indium aluminum selenide (In3AlSe6) (Pm, monoclinic) by r2SCAN+rVV10 -> crystal density 5.31 g/cc, energy above the lowest-energy combination of other phases 13 meV atom⁻¹, E_coh 3.54 eV/atom
indium tin bromide (InSnBr3) (R-3, rhombohedral) by optB86b-vdW -> crystal density 4.57 g/cc
CsGeH3 (Cm, monoclinic) by r2SCAN+rVV10 -> crystal density 3.11 g/cc, energy above the lowest-energy combination of other phases 21 meV atom⁻¹, E_coh 2.57 eV/atom
lead zirconium tin fluoride (Pb2ZrSn4F16) (C2/c, monoclinic) by r2SCAN+rVV10 -> crystal density 5.83 g/cc, energy above the lowest-energy combination of other phases 11 meV atom⁻¹, E_coh 4.59 eV/atom
sodium niobium oxide (Na2Nb4O11) (Cmm2, orthorhombic) by r²SCAN -> crystal density 4.43 g/cc, energy above the lowest-energy combination of other phases 31 meV atom⁻¹, E_coh 6.26 eV/atom; vs lab value: Na2Nb4O11 (C2/c): density 4.82 g/cm³ (X-ray density)
Sn3O4 (Pnma) by r²SCAN -> crystal density 4.85 g/cc, E_coh 4.59 eV/atom
BaNF (C2/m, monoclinic) by r²SCAN -> crystal density 4.95 g/cc, energy above the lowest-energy combination of other phases 47 meV atom⁻¹, E_coh 4.94 eV/atom, Fermi-level density of states 0.27 per eV per atom
zirconium silicide (Zr5Si3) (I4/mcm, tetragonal) by r²SCAN -> crystal density 5.91 g/cc, energy above the lowest-energy combination of other phases 68 meV atom⁻¹, E_coh 6.13 eV/atom, Fermi-level density of states 0.49 per eV per atom; vs lab value: Zr5Si3 (P63/mcm): density 5.99 g/cm³